[r²SCAN] CdCs2GeBr6 (P4mm): ΔHf = -1.35 eV atom⁻¹
[r²SCAN] KCrO2 (P63/mmc): ΔHf = -2.15 eV atom⁻¹
[r2SCAN+rVV10] CdC2O4 (I41/amd): ΔHf = -1.26 eV atom⁻¹
[r2SCAN+rVV10] SnZnCs2S4 (C2): ΔHf = -1.09 eV atom⁻¹
[HSE] Cs3SO4F (P-43m): ΔHf = -2.08 eV atom⁻¹
[r²SCAN] AgGdGe (P63mc): ΔHf = -0.64 eV atom⁻¹
[r²SCAN] Ti2LaKO6 (P4/mmm): ΔHf = -3.35 eV atom⁻¹
[GGA-PBE] Y2AlSi2 (Immm): ΔHf = -0.74 eV atom⁻¹
[r²SCAN] AuLiGeO4 (C2/c): ΔHf = -1.32 eV atom⁻¹
[r2SCAN+rVV10] Hg3Cs2Te4 (Ibam): ΔHf = -0.63 eV atom⁻¹
[HSEsol] ScLuRb2Cl6 (P-3m1): ΔHf = -2.09 eV atom⁻¹
[r²SCAN] Al2CdSe4 (R-3m): ΔHf = -0.88 eV atom⁻¹